Calculated properties

## RuWMoO₈ [Cm]
PBEsol+DMFT results
maximum long-time d-shell magnetic moment in the paramagnetic phase: 0.332 μB
maximum instantaneous local moment of a d shell: 1.580 μB
quasiparticle mass renormalisation: 1.248

## Fe3Pt12Cu [P4/mmm]
PBEsol+DMFT results
remark: not the ground state
maximum long-time d-shell magnetic moment in the paramagnetic phase: 2.929 μB
maximum instantaneous local moment of a d shell: 3.070 μB

## W3CrB4 [Imm2], -1.5% uniaxial strain along [100]
PBEsol+DMFT results
maximum long-time d-shell magnetic moment in the paramagnetic phase: 0.446 μB
maximum instantaneous local moment of a d shell: 1.948 μB
quasiparticle mass renormalisation: 1.210

## CuV₂O₆ [P-1], +2% uniaxial strain along [001], other dimensions held
PBEsol+DMFT results
maximum long-time d-shell magnetic moment in the paramagnetic phase: 0.813 μB
maximum instantaneous local moment of a d shell: 0.937 μB

## TiCo2PtAl2 [Amm2], on the lattice of TiCo2NiAl2
PBEsol+DMFT results
maximum long-time d-shell magnetic moment in the paramagnetic phase: 0.354 μB
maximum instantaneous local moment of a d shell: 1.585 μB
quasiparticle mass renormalisation: 1.496

## Nb2Ag [Cmmm]
PBEsol+DMFT results
maximum long-time d-shell magnetic moment in the paramagnetic phase: 0.138 μB
maximum instantaneous local moment of a d shell: 1.758 μB
quasiparticle mass renormalisation: 1.126

## LaNi₂Ga [P6₃/mmc]
PBEsol+DMFT results
maximum long-time d-shell magnetic moment in the paramagnetic phase: 0.069 μB
maximum instantaneous local moment of a d shell: 0.994 μB
quasiparticle mass renormalisation: 1.199

## Ba₄CuO₅ [I4/m], on the lattice of Ca4CuO5
PBEsol+DMFT results
maximum long-time d-shell magnetic moment in the paramagnetic phase: 0.825 μB
maximum instantaneous local moment of a d shell: 0.925 μB